Task: estimate the the study of a defect in DD-RSH-CAM (with r2SCAN's lattice and size correction) result for the Cu interstitial (Cu_i) in ordered Hg0.5Cd0.25Zn0.25S [#121].
Answer: deepest defect level from the nearest band edge (DD-RSH-CAM) 0.54 eV

Q: What does the study of a defect in DD-RSH-CAM (on r2SCAN+rVV10's structures) give for O vacancy in BaZr(AsO4)2 [C2/m]?
A: The deepest defect level from the nearest band edge (DD-RSH-CAM) is 3.92 eV and the DD-RSH-CAM depth of the anion-vacancy donor level below the CBM is 4.18 eV.

Task: estimate the the study of a defect in DD-RSH-CAM (with r2SCAN's lattice and size correction) result for interstitial Hf in B-Ta2O5 [C2/c].
Answer: deepest defect level from the nearest band edge (DD-RSH-CAM) 1.12 eV

Q: What does the study of a defect in DD-RSH-CAM (with r2SCAN's lattice and size correction) give for O vacancy in Ba3SrNb2O9 [P63/m]?
A: The deepest defect level from the nearest band edge (DD-RSH-CAM) is 2.45 eV and the DD-RSH-CAM depth of the anion-vacancy donor level below the CBM is 2.34 eV.

Q: What does the study of a defect in DD-RSH-CAM (with r2SCAN's lattice and size correction) give for a vacancy on the Cd sublattice (VCd) in CdGa4As4Se [#160]?
A: The deepest defect level from the nearest band edge (DD-RSH-CAM) is 0.64 eV.

Q: What does a hydrogen-like model (on r2SCAN+rVV10's band mass) give for the H interstitial (H_i) in Ca6GaN5 [#193] (remark: a hydrogen-like estimate)?
A: The deepest defect level from the nearest band edge (DD-RSH-CAM) is 0.03 eV and the H_i donor transition level below the CBM, calculated with DD-RSH-CAM is 0.03 eV.

Task: estimate the the study of a defect in DD-RSH-CAM (with r2SCAN's lattice and size correction) result for the Co interstitial (Co_i) in zinc-blende GaN [#216].
Answer: deepest defect level from the nearest band edge (DD-RSH-CAM) 0.57 eV

Task: estimate the the study of a defect in DD-RSH-CAM (with r2SCAN+rVV10's lattice and size correction) result for the Ni interstitial (Ni_i) in greenockite (CdS).
Answer: deepest defect level from the nearest band edge (DD-RSH-CAM) 0.83 eV

Q: What does the study of a defect in DD-RSH-CAM (with r2SCAN+rVV10's lattice and size correction) give for a vacancy on the I sublattice (VI) in Na2ZrI6 [#148]?
A: The deepest defect level from the nearest band edge (DD-RSH-CAM) is 1.10 eV and the DD-RSH-CAM depth of the anion-vacancy donor level below the CBM is 1.10 eV.

Q: What does the study of a defect in DD-RSH-CAM (with r2SCAN+rVV10's lattice and size correction) give for a vacancy on the Br sublattice (VBr) in Li2ZrBr6 [#162]?
A: The deepest defect level from the nearest band edge (DD-RSH-CAM) is 1.24 eV and the DD-RSH-CAM depth of the anion-vacancy donor level below the CBM is 1.24 eV.

Q: What does the study of a defect in DD-RSH-CAM (with r2SCAN's lattice and size correction) give for a vacancy on the O sublattice (VO) in Zn2SiO4-IV?
A: The deepest defect level from the nearest band edge (DD-RSH-CAM) is 2.36 eV and the DD-RSH-CAM depth of the anion-vacancy donor level below the CBM is 2.36 eV.